{"formula": "hexagonal Ir-Co compound IrCo3", "sg": "P-6m2", "xc": "r2SCAN", "density of states within about 0.4 eV of the Fermi level [states/eV per atom]": 0.810, "spin polarisation near the Fermi level [%]": -51.27, "largest spin moment on one atom [μB]": 2.042}
{"formula": "monoclinic BiSb3SeTe5", "sg": "Cm", "case": "neutral vacancy on the Te sublattice (V_Te) (site 3 of 5), 30-atom cell, chemical potentials of the pure elements", "xc": "PBE+D3(BJ)", "formation energy [eV]": 1.57}
{"formula": "rhombohedral ordered Sc0.75Al0.25N", "sg": "R-3m", "case": "neutral vacancy on the N sublattice (V_N) (next to 3 Al and 3 Sc), 32-atom cell, chemical potentials of the pure elements", "xc": "PET-OMat-S (machine-learned potential)", "formation energy [eV]": 3.39}
{"formula": "beta-Sn (101) surface", "case": "11.3 Å slab", "xc": "PW91", "work function [eV]": 4.04, "experimental value": "Sn (I41/amd): work function 4.43 eV (contact potential difference)"}
{"formula": "trigonal ordered MoSSe0.5Te0.5", "sg": "P3m1", "case": "neutral Mo antisite on the Te site (Mo_Te), 24 atoms per supercell", "xc": "revTPSS", "net spin moment of the cell [μB]": 1.999, "largest spin moment on one atom [μB]": 1.488}
{"formula": "tetragonal manganese chromium oxide MnCr2O4", "sg": "I4_1md", "case": "O-site P (P_O) (site 1 of 2), 1/16 substitution", "xc": "PBEsol", "net spin moment of the cell [μB]": 1, "largest spin moment on one atom [μB]": 4.215}
{"formula": "BiSb5Te9", "sg": "Cm", "case": "sheet, 2 layers", "xc": "LDA", "ionization energy [eV]": 4.89}
{"formula": "orthorhombic ordered W0.5Mo0.5Si2 (100) surface", "sg": "Cmmm", "case": "11.4 Å slab", "xc": "PBE", "surface energy [J/m2]": 2.24}
{"formula": "monoclinic ordered GeS0.5Te0.5 (010) surface", "sg": "Cm", "case": "11.9 Å slab", "xc": "HSE06", "ionization energy [eV]": 5.01}
{"formula": "monoclinic ordered Ge0.25Si0.75", "sg": "Cm", "xc": "r2SCAN", "lattice constant a [Å]": 13.97, "lattice constant b [Å]": 3.884, "lattice constant c [Å]": 6.404, "density [g/cm³]": 3.023, "mean distance to the nearest neighbour [Å]": 2.352, "β of the conventional cell [°]": 97.29}
{"formula": "GeSiO4", "sg": "P21", "case": "(100) surface, 4.3 Å film", "xc": "LAK", "surface energy [J/m2]": 0.62}
{"formula": "HfSnS3Se", "sg": "P3m1", "case": "Cl substituting for S (site 2 of 3), 1 in 12", "xc": "r²SCAN+D3(BJ)", "remark": "doubtful", "net spin moment of the cell [μB]": 0.337, "largest spin moment on one atom [μB]": 0.060}
{"formula": "monoclinic tin tungsten oxide SnWO5", "sg": "Cm", "xc": "SevenNet-l3i5 (machine-learned potential)", "volume [Å³/atom]": 13.4}
{"formula": "rhombohedral cobalt nickel silicide CoNiSi4", "sg": "R-3m", "xc": "PBE", "remark": "doubtful: it includes the strain energy of another functional's geometry", "formation energy [eV/atom]": -0.44}
{"formula": "L12 CuNi3", "xc": "MACE-MPA-0 (machine-learned potential)", "bulk modulus [GPa]": 181}
{"formula": "Hg4TeS3", "sg": "P-43m", "case": "neutral Hg vacancy, 32-atom cell, from the pure elements", "xc": "PBEsol", "formation energy [eV]": 1.79}